Simulation summary

* Si in Pm-3m, at 2.5 GPa: PW91 D(E) averaged from about 0.2 eV below to about 0.2 eV above E$_{F}$ 0.424 states/eV per atom, average electron speed at the Fermi level 13.10 10⁵ m/s
* NiPdCoFe in Pmmm, uniaxial strain ε = -1% along [100]: GGA-PBEsol D(E) averaged from about 0.2 eV below to about 0.2 eV above E$_{F}$ 0.716 states/eV per atom, spin polarization near E$_{F}$ -60.21 %, largest local spin magnetic moment μ$_{spin}$ 2.842 μ_B, E$_{strained}$ − E$_{unstrained}$ 0.468 meV/atom, uniaxial stress (tension positive) -1.379 GPa
* YPb3 in Pm-3m: LDA (VWN) D(E) averaged from about 0.2 eV below to about 0.2 eV above E$_{F}$ 0.526 states/eV per atom
* ThPt5 in P6/mmm, on the lattice of ThCo5: r2SCAN meta-GGA (remark: doubtful) D(E) averaged from about 0.2 eV below to about 0.2 eV above E$_{F}$ 0.470 states/eV per atom
* TiAg2 in I4/mmm, at 9 GPa: optB88-vdW D(E) averaged from about 0.2 eV below to about 0.2 eV above E$_{F}$ 1.048 states/eV per atom, average electron speed at the Fermi level 3.787 10⁵ m/s
* VZrCSi in R3m: AM05 D(E) averaged from about 0.2 eV below to about 0.2 eV above E$_{F}$ 0.759 states/eV per atom, average electron speed at the Fermi level 2.647 10⁵ m/s, spin polarization near E$_{F}$ -4.79 %, largest local spin magnetic moment μ$_{spin}$ 0.270 μ_B
* Ni$_{4}$GeSi$_{3}$ in R3, (11$\bar{2}$0) in-plane biaxial strain of -1.5%, no out-of-plane cell relaxation: GGA-PBEsol D(E) averaged from about 0.2 eV below to about 0.2 eV above E$_{F}$ 0.323 states/eV per atom, E$_{strained}$ − E$_{unstrained}$ 6.984 meV/atom, average in-plane stress (tensile positive) -6.716 GPa
* Ge$_{7}$C in Amm2: GGA-PBE D(E) averaged from about 0.2 eV below to about 0.2 eV above E$_{F}$ 0.130 states/eV per atom
* NbRuMn$_{2}$O$_{6}$ in R3: GGA-PBEsol (remark: not the ground state) D(E) averaged from about 0.2 eV below to about 0.2 eV above E$_{F}$ 0.368 states/eV per atom, spin polarization near E$_{F}$ 99.80 %, largest local spin magnetic moment μ$_{spin}$ 4.245 μ_B
* Cs<sub>2</sub>LiAsBr<sub>6</sub> in P4/mmm, #123: GGA-PBEsol (remark: doubtful) D(E) averaged from about 0.2 eV below to about 0.2 eV above E$_{F}$ 0.162 states/eV per atom
* Te in C2/m: r²SCAN+D3(BJ) (remark: doubtful: it relaxed to a cell whose proportions differ from the given one's by over 8%) D(E) averaged from about 0.2 eV below to about 0.2 eV above E$_{F}$ 0.151 states/eV per atom, average electron speed at the Fermi level 5.660 10⁵ m/s, E − E(P3121) 56.03 meV/atom
* Ta$_{2}$CN in P3m1, under biaxial strain of -2% in the (0001) plane: r²SCAN+D3(BJ)-ATM D(E) averaged from about 0.2 eV below to about 0.2 eV above E$_{F}$ 0.517 states/eV per atom, average electron speed at the Fermi level 3.849 10⁵ m/s, E$_{strained}$ − E$_{unstrained}$ 10.53 meV/atom, average in-plane stress (tensile positive) -6.400 GPa
* Co$_{6}$NbV in P4/mmm: DFT-LDA D(E) averaged from about 0.2 eV below to about 0.2 eV above E$_{F}$ 0.947 states/eV per atom
* NiPtFe$_{6}$ in P4/mmm, uniaxial strain ε = -0.75% along [110]: SCAN D(E) averaged from about 0.2 eV below to about 0.2 eV above E$_{F}$ 0.630 states/eV per atom, spin polarization near E$_{F}$ -63.07 %, largest local spin magnetic moment μ$_{spin}$ 2.950 μ_B
* NbMoS4 in P-6m2: r2SCAN meta-GGA D(E) averaged from about 0.2 eV below to about 0.2 eV above E$_{F}$ 0.422 states/eV per atom
* C15 LaNi2 in Fd-3m, -4.5% biaxial strain in the (001) plane, other dimensions held: GGA-PBEsol D(E) averaged from about 0.2 eV below to about 0.2 eV above E$_{F}$ 0.604 states/eV per atom, E$_{strained}$ − E$_{unstrained}$ 58.02 meV/atom, average in-plane stress (tensile positive) -14.64 GPa
* SnAu$_{2}$Ag in Pmm2, uniaxial strain ε = +3.6% along [010]: DFT-LDA D(E) averaged from about 0.2 eV below to about 0.2 eV above E$_{F}$ 0.295 states/eV per atom
* Ti$_{2}$SiGe in Pmmm, uniaxial strain ε = -3% along [001]: DFT-LDA D(E) averaged from about 0.2 eV below to about 0.2 eV above E$_{F}$ 0.558 states/eV per atom, E$_{strained}$ − E$_{unstrained}$ 3.273 meV/atom, uniaxial stress (tension positive) -2.115 GPa
* CoPtGeSi in Pmc2$_{1}$, uniaxial strain ε = -3% along [100]: GGA-PBE D(E) averaged from about 0.2 eV below to about 0.2 eV above E$_{F}$ 0.299 states/eV per atom, E$_{strained}$ − E$_{unstrained}$ 4.324 meV/atom, uniaxial stress (tension positive) -2.789 GPa
* SnC in P6$_{3}$/mmc, constrained to the TiC lattice: WC D(E) averaged from about 0.2 eV below to about 0.2 eV above E$_{F}$ 0.181 states/eV per atom, average electron speed at the Fermi level 5.686 10⁵ m/s
* PtBi2 in P31m, -4.5% biaxial strain in the (0001) plane, other dimensions held: GGA-PBE D(E) averaged from about 0.2 eV below to about 0.2 eV above E$_{F}$ 0.336 states/eV per atom
* GaIn$_{3}$S$_{4}$ in Cmmm: GGA-PBE D(E) averaged from about 0.2 eV below to about 0.2 eV above E$_{F}$ 0.340 states/eV per atom
* Ga$_{3}$AlN$_{2}$Sb$_{2}$ in Cm, under an applied pressure of 1.5 GPa: GGA-PBEsol D(E) averaged from about 0.2 eV below to about 0.2 eV above E$_{F}$ 0.222 states/eV per atom
* NiPdSi$_{4}$ in R$\bar{3}$m, under an applied pressure of 2.5 GPa: GGA-PBEsol D(E) averaged from about 0.2 eV below to about 0.2 eV above E$_{F}$ 0.336 states/eV per atom